DFT results

Q: What does PBEsol on r2SCAN+rVV10 geometries give for a free-standing wurtzite (P6_3mc) AlN(0001) slab with 7 cation layers (2×2 cell of 33 Å², terminated by 3 OH⁻ (positive face) and 3 H⁺ (negative face), with 1 Al replaced by Sc in the surface cation layer at the positive face) (remark: the same calculation in r2SCAN+rVV10 missed its lab check; includes a lasting rearrangement of the host)?
A: The Sc segregation energy relative to the central layer of the film, negative for favorable segregation is -1.666 eV per Sc.